{"compound": "TaRuCoPt", "space_group": "P2/m", "method": "r2SCAN+rVV10", "calculated VBM–CBM gap [eV]": 0.00}
{"compound": "monoclinic Ge5Si3", "space_group": "Pm", "method": "DFT-HSE06", "calculated VBM–CBM gap [eV]": 0.80}
{"compound": "Ti2ZnAl3", "space_group": "Cmmm", "method": "DFT-HSE06", "calculated VBM–CBM gap [eV]": 0.00}
{"compound": "cubic HfIrCoAl", "space_group": "F-43m", "method": "PBEsol+DMFT", "calculated VBM–CBM gap [eV]": 0.00}
{"compound": "orthorhombic Pd3Cu5", "space_group": "Cmmm", "system": "+2.4% uniaxial strain along [001]", "method": "r2SCAN+SOC", "calculated VBM–CBM gap [eV]": 0.00}
{"compound": "orthorhombic GeS2", "space_group": "Ibam", "system": "on the lattice of SiS2", "method": "rev-vdW-DF2", "calculated VBM–CBM gap [eV]": 1.41, "expt.": "unstrained GeS2 (phase not stated): band gap = 3.4 eV"}
{"compound": "SnCdTe2", "space_group": "P3m1", "method": "DFT-HSE06", "calculated VBM–CBM gap [eV]": 0.45}
{"compound": "hexagonal Ni3In2Ag", "space_group": "P6/mmm", "method": "SG4", "calculated VBM–CBM gap [eV]": 0.00}
{"compound": "trigonal TiMo3S5Se3", "space_group": "P3m1", "method": "DFT-HSE06", "calculated VBM–CBM gap [eV]": 0.00}
{"compound": "trigonal CsTaTeO6", "space_group": "P312", "method": "DFT-r2SCAN", "calculated VBM–CBM gap [eV]": 2.79}
{"compound": "hexagonal HfTiAsP", "space_group": "P-6m2", "method": "DFT-HSE06", "calculated VBM–CBM gap [eV]": 0.00}
{"compound": "Sr2HgO2Cl2", "space_group": "C2/m", "system": "+1% biaxial strain in the (001) plane", "method": "LAK", "calculated VBM–CBM gap [eV]": 4.00}